| Crystal | System | Method | Remark | Result |
|---|---|---|---|---|
| Mg-doped polar orthorhombic ZrO2 (Pca2₁) with Mg on 3.12% of cation sites and charge-compensating vacancies on 1.56% of O sites | (111) film, +1% biaxial strain, Zr31MgO63 SQS cell, homogeneous polarization switching with polar and spacer layers interchanged | HSE06 on r²SCAN+rVV10 geometries | not checked against measurements | barrier height for polarization switching 36.3 meV per formula unit |
| polar orthorhombic (Pca21) ZrO2 with Nb on 3.12% of the cation sites and N on 1.56% of the anion sites | stress-free, one quasi-random Zr31NbO63N cell, uniform polarization reversal with the polar and spacer layers swapping roles | HSE06 on r²SCAN+rVV10 geometries | not checked against measurements; the band's highest image may be no saddle; may be too low, as this method's own top may lie elsewhere; another path to the same state is lower | barrier height for polarization switching 39.3 meV per formula unit |
| wurtzite-structure Al0.75Sc0.25N with 8.33% of its cation sites occupied by La | film orientation (0001), biaxial strain -3%, one Al32Sc12La4N48 SQS, switching path: uniform, via layered hexagonal | r²SCAN+rVV10 | not checked against measurements | barrier height for polarization switching 466.9 meV per formula unit; ΔE between final and initial polarization states, E_final − E_initial, with dopants kept on their original sites 18.5 meV per formula unit; spontaneous polarization Ps (half the switched charge along c) 127.1 μC cm⁻² |
| polar orthorhombic (Pca21) ZrO2 with Ge on 6.25% of the cation sites and uncompensated vacancies on 3.12% of the O sites | stress-free, one quasi-random Zr30Ge2O62 cell, uniform polarization reversal with the polar and spacer layers swapping roles | HSE06 on r²SCAN+rVV10 geometries | not checked against measurements | barrier height for polarization switching 46.2 meV per formula unit |
| wurtzite Ga0.75Sc0.25N with Gd on 2.08% of the cation sites | stress-free, one quasi-random Ga35Sc12GdN48 cell, lowest unconstrained path found for polarization reversal in 48 formula units | r²SCAN | not checked against measurements | barrier height for polarization switching 89.4 meV per formula unit |
| polar orthorhombic (Pca21) Hf0.5Zr0.5O2 with La on 6.25% of the cation sites and compensating vacancies on 1.56% of the O sites | (111) film at -1% biaxial strain, one quasi-random Hf15Zr15La2O63 cell, uniform polarization reversal through the tetragonal structure | HSE06 on r²SCAN+rVV10 geometries | not checked against measurements; the tetragonal structure is distorted | barrier height for polarization switching 60.2 meV per formula unit |
| polar orthorhombic (Pca21) ZrO2 with Sc on 6.25% of the cation sites and compensating vacancies on 1.56% of the O sites | (111) film at -1% biaxial strain, one quasi-random Zr30Sc2O63 cell, uniform polarization reversal with oxygen crossing the cation planes, through Pbcm | r²SCAN | not checked against measurements | barrier height for polarization switching 138.9 meV per formula unit; ΔE between final and initial polarization states, E_final − E_initial, with dopants kept on their original sites 4.0 meV per formula unit; spontaneous polarization Ps (half the switched charge along c) 66.7 μC cm⁻² |
| polar orthorhombic (Pca21) ZrO2 with Ge on 6.25% of the cation sites | (111) film at +1% biaxial strain, one quasi-random Zr30Ge2O64 cell, uniform polarization reversal with oxygen crossing the cation planes, through Pbcm | HSE06 on r²SCAN+rVV10 geometries | not checked against measurements | barrier height for polarization switching 206.4 meV per formula unit |